Task: estimate the GGA-PBEsol result for Ba2RuRhGe2 (P-4m2) (+1% axial strain along [100] at fixed cross-section).
Answer: average distance from each atom to its closest neighbor 2.750 Å, smallest first-neighbour distance of ruthenium 2.466 Å and longest Ru–neighbour distance in the first coordination sphere 2.478 Å

Task: estimate the r2SCAN+D3(BJ) result for PtSSe (R-3m) (shear strain of +5.4% between the [1-100] and [0001] directions).
Answer: average distance from each atom to its closest neighbor 2.435 Å, smallest first-neighbour distance of sulfur 2.409 Å and longest S–neighbour distance in the first coordination sphere 2.412 Å

Task: estimate the r²SCAN result for LaPt2CuSi2 (P-3m1) (fixed LaPt2PdSi2 cell).
Answer: average distance from each atom to its closest neighbor 2.620 Å and avg. NN distance at the Cu site (12 neighbors) 2.750 Å

Task: estimate the r²SCAN result for Ta5Hg (P4/mmm) (fixed Zr5Hg cell).
Answer: average distance from each atom to its closest neighbor 2.927 Å and avg. NN distance at the Ta site (12 neighbors) 3.104 Å

Q: What does GGA-PBEsol give for BaCo2Sb2 (I4/mmm) (fixed BaRh2Sb2 cell)?
A: The average distance from each atom to its closest neighbor is 2.716 Å and the avg. NN distance at the Co site (4 neighbors) is 2.490 Å.

Task: estimate the GGA-PBEsol result for Ag2IrCuAl2 (F222) (fixed Ru2IrCuAl2 cell).
Answer: average distance from each atom to its closest neighbor 2.476 Å and avg. 1NN shell distance (Ag site) 2.582 Å

Q: What does r²SCAN give for Sr2CaSnTe2Se2 (P2/m) (+2.4% shear strain between [001] and [010])?
A: The average distance from each atom to its closest neighbor is 3.140 Å, the smallest first-neighbour distance of tin is 3.135 Å and the longest Sn–neighbour distance in the first coordination sphere is 3.184 Å.

Q: What does r²SCAN give for Li3PTeSe3 (Cm) (+1.5% biaxial strain in the (100) plane, other dimensions held)?
A: The average distance from each atom to its closest neighbor is 2.386 Å, the smallest first-neighbour distance of tellurium is 2.466 Å and the longest Te–neighbour distance in the first coordination sphere is 2.989 Å.